Calculated properties

C (Fd-3m, #227), H(C) center, growth conditions chosen to minimise the dopant's formation energy, chemical potentials of -0.71 eV (H) and 0.12 eV (C) referenced to the elements
functional: r2SCAN with HSE06 band edges
remark: an unsure finite-size correction; not checked against measurements
charge-state -2 formation energy (E_F at the VB maximum): 13.14 eV
charge-state -3 formation energy (E_F at the VB maximum): 18.80 eV

YAG (Y3Al5O12) (Ia-3d, #230), Mg(Al) center, 16a site, 6-fold coordinated by O, average neighbour distance 1.92 Å, at the chemical potentials giving the lowest formation energy, μ_Mg = -4.85 eV and μ_Al = -6.85 eV referenced to the elements
functional: r2SCAN with HSE06 band edges + a polaron self-interaction correction
remark: not checked against measurements
charge-state 0 formation energy (E_F at the VB maximum): 1.88 eV

zinc-blende GaSb, Si(Ga) center, growth conditions chosen to minimise the dopant's formation energy, chemical potentials of 0 eV (Si) and -0.42 eV (Ga) referenced to the elements
functional: r2SCAN+rVV10 with HSE06 band edges
remark: an unsure finite-size correction; not checked against measurements
charge-state +1 formation energy (E_F at the VB maximum): 0.30 eV
charge-state -1 formation energy (E_F at the VB maximum): 2.48 eV
midgap formation energy: 0.74 eV

periclase (MgO), B(i) center, best-case growth conditions for incorporation, μ_B = -0.05 eV with the elemental standard state as zero
functional: r2SCAN with HSE06 band edges
remark: a lower state may be missing; not checked against measurements
charge-state +2 formation energy (E_F at the VB maximum): -0.45 eV
charge-state +1 formation energy (E_F at the VB maximum): 3.50 eV
charge-state 0 formation energy (E_F at the VB maximum): 7.93 eV
charge-state -1 formation energy (E_F at the VB maximum): 13.24 eV
charge-state -2 formation energy (E_F at the VB maximum): 20.05 eV

LiNbO3-type LiTaO3, In(Li) center, growth conditions chosen to minimise the dopant's formation energy, chemical potentials of 0 eV (In) and -2.22 eV (Li) referenced to the elements
functional: r2SCAN with HSE06 band edges + a polaron self-interaction correction
remark: not checked against measurements
charge-state +1 formation energy (E_F at the VB maximum): -1.70 eV

β-MoSi2 (P6222), interstitial Cu, in the growth that favours it most, with chemical potentials relative to the elements of 0 eV for Cu
functional: r2SCAN with HSE06 band edges + a hydrogenic model with r2SCAN's band mass
remark: an unsure finite-size correction; a lower state may be missing; not checked against measurements
charge-state 0 formation energy (E_F at the VB maximum): 4.11 eV

HfZrO4 (P21, #4), P(i) center, atomically ordered alloy, each species in equilibrium with its pure elemental phase
functional: DFT-HSE06
remark: a lower state may be missing; the guest may have taken a host atom's site; not checked against measurements
charge-state -3 formation energy (E_F at the VB maximum): 17.88 eV

4H-SiC (P63mc), Sc on C's site, on the 2b site with 4 Si neighbours at a mean 1.88 Å, in the growth that favours it most, with chemical potentials relative to the elements of -1.22 eV for Sc and -0.06 eV for C
functional: r2SCAN with HSE06 band edges + a polaron self-interaction correction
remark: not converged with the cell's size; not checked against measurements
charge-state 0 formation energy (E_F at the VB maximum): 9.64 eV

alpha-Al2O3 (R-3c), Ce on Al's site, with chemical potentials relative to the elements of 0 eV for Ce and 0 eV for Al
functional: r2SCAN with HSE06 band edges
remark: the defect may not keep this charge in a larger cell; not checked against measurements
charge-state +2 formation energy (E_F at the VB maximum): -0.68 eV

cubic Y2O3 (Ia-3), interstitial Au, in the growth that favours it most, with chemical potentials relative to the elements of 0 eV for Au
functional: r2SCAN with HSE06 band edges
remark: a lower state may be missing; the defect may not keep this charge in a larger cell; an unsure finite-size correction; not checked against measurements
charge-state +5 formation energy (E_F at the VB maximum): -0.96 eV

CuAu-ordered GaAlAs2 (P-4m2), Zr on Al's site, an ordered alloy, in the growth that favours it most, with chemical potentials relative to the elements of -1.85 eV for Zr and -0.42 eV for Al
functional: r2SCAN with HSE06 band edges
remark: not checked against measurements
charge-state +1 formation energy (E_F at the VB maximum): 1.31 eV
charge-state 0 formation energy (E_F at the VB maximum): 2.55 eV
charge-state -1 formation energy (E_F at the VB maximum): 4.44 eV
charge-state -2 formation energy (E_F at the VB maximum): 7.10 eV
midgap formation energy: 2.24 eV

ferroelectric LiNbO3 (R3c, #161), Al(i) center, best-case growth conditions for incorporation, μ_Al = -2.98 eV with the elemental standard state as zero
functional: r2SCAN with HSE06 band edges
remark: a lower state may be missing; the guest may have taken a host atom's site; not checked against measurements
charge-state +3 formation energy (E_F at the VB maximum): -10.31 eV
midgap formation energy: -2.76 eV